Simulation summary

* Ti3RuCoCu in I4/mmm, tetragonal, I4/mmm-ordered, unlike-pair fraction 80%: PBEsol magnetization M 0.08 μB/atom
* ordered In0.75Ga0.25N in R-3m, rhombohedral, at 5 GPa: PBEsol volume 11.5 Å3/atom
* Mg3Au2Hg2Sb4 in P-3m1, trigonal: PET-OMAD-S (machine-learned potential) (remark: without LO-TO splitting) maximum zone-center phonon frequency (no LO-TO splitting) 197 1/cm
* AgAu3Al4O8 in R-3m, rhombohedral: HSE06 computed smallest direct gap 1.984 eV, harmonic average of the effective mass of holes over crystal directions 0.366 mₑ, arithmetic mean of the Voigt and Reuss shear moduli 77.71 GPa, Hill Young's modulus E_H 204.6 GPa, C11 319.6 GPa, C12 96.61 GPa